* wurtzite GaN, Be–Be defect pair (BeGa–BeGa), charge -1, spin 1/2, about Cs symmetry, nucleus: N with 1 Be at 1.83 Å and 3 Ga at 1.93 Å, 2.76 Å from the atom with the most spin: HSE06 ¹⁴N HFC principal value A_ii (lowest in magnitude) 9.36 MHz, intermediate-magnitude principal value of the ¹⁴N hyperfine tensor 9.42 MHz, principal ¹⁴N hyperfine coupling constant of largest magnitude 18.8 MHz, core-polarization contribution to the ¹⁴N isotropic hyperfine coupling constant -2.90 MHz
* BN (F-43m, cubic), H–Be defect pair (H_i–Be_B), charge -1, spin 1/2, about C3v symmetry, nucleus: N with 4 B at 1.55 to 1.57 Å, 3.19 Å from the atom with the most spin, mean of 3 alike: HSE06 (remark: this charge is never the stable one) ¹⁴N HFC principal value A_ii (lowest in magnitude) 6.49 MHz, intermediate-magnitude principal value of the ¹⁴N hyperfine tensor 6.51 MHz, principal ¹⁴N hyperfine coupling constant of largest magnitude 7.95 MHz, core-polarization contribution to the ¹⁴N isotropic hyperfine coupling constant -0.25 MHz
* Si2N2O (Cmc2_1, orthorhombic), N–F defect pair (NO–FO), charge +1, spin 1/2, about Cs symmetry, nucleus: N with 3 Si at 1.68 to 1.74 Å, 2.64 Å from the atom with the most spin, mean of 2 alike: HSE06 ¹⁴N HFC principal value A_ii (lowest in magnitude) 6.07 MHz, intermediate-magnitude principal value of the ¹⁴N hyperfine tensor 6.18 MHz, principal ¹⁴N hyperfine coupling constant of largest magnitude 13.9 MHz, core-polarization contribution to the ¹⁴N isotropic hyperfine coupling constant -2.30 MHz
* wurtzite AlN (P63mc), Zn on Al's site next to a vacancy of N, charge +1, spin 1/2, about Cs symmetry, nucleus: N with 4 Al at 1.85 to 1.91 Å, 1.85 Å from the atom with the most spin, mean of 2 alike: HSE06 ¹⁴N HFC principal value A_ii (lowest in magnitude) 3.69 MHz, intermediate-magnitude principal value of the ¹⁴N hyperfine tensor 3.75 MHz, principal ¹⁴N hyperfine coupling constant of largest magnitude 8.34 MHz, core-polarization contribution to the ¹⁴N isotropic hyperfine coupling constant -1.36 MHz
* β-Si3N4 (P63/m), Ag on Si's site, charge -1, spin 1, about Cs symmetry, nucleus: N with 2 Si at 1.64 to 1.66 Å and 1 Ag at 2.02 Å, 2.02 Å from the atom with the most spin, mean of 2 alike: HSE06 ¹⁴N HFC principal value A_ii (lowest in magnitude) 1.62 MHz, intermediate-magnitude principal value of the ¹⁴N hyperfine tensor 5.50 MHz, principal ¹⁴N hyperfine coupling constant of largest magnitude 11.8 MHz, core-polarization contribution to the ¹⁴N isotropic hyperfine coupling constant -4.36 MHz
* hexagonal GeO2, N–N defect pair (NO–NO), charge +1, spin 1/2, about C1 symmetry, nucleus: N with 1 N at 1.35 Å and 2 Ge at 1.95 to 1.96 Å, part of the defect and with the most spin: HSE06 ¹⁴N HFC principal value A_ii (lowest in magnitude) 2.76 MHz, intermediate-magnitude principal value of the ¹⁴N hyperfine tensor 3.93 MHz, principal ¹⁴N hyperfine coupling constant of largest magnitude 81.8 MHz, core-polarization contribution to the ¹⁴N isotropic hyperfine coupling constant -26.4 MHz
* zinc-blende GaAs (F-43m), Ga on As's site next to N on As's site, charge +1, spin 1/2, about C1 symmetry, nucleus: N with 4 Ga at 2.03 to 2.07 Å, part of the defect, 3.99 Å from the atom with the most spin: HSE06 ¹⁴N HFC principal value A_ii (lowest in magnitude) 0.02 MHz, intermediate-magnitude principal value of the ¹⁴N hyperfine tensor -0.76 MHz, principal ¹⁴N hyperfine coupling constant of largest magnitude -1.01 MHz, core-polarization contribution to the ¹⁴N isotropic hyperfine coupling constant -0.12 MHz